Simulation summary

formula; space group; system; theory; elastic strain energy [meV atom⁻¹]; half-trace of the in-plane stress tensor (compression negative) [GPa]
ordered AlSe0.75S0.25; P3m1; under biaxial strain of -0.8% in the (0001) plane; PET-MAD-S 1.6+D3(BJ) (machine-learned potential); 1.248; -1.052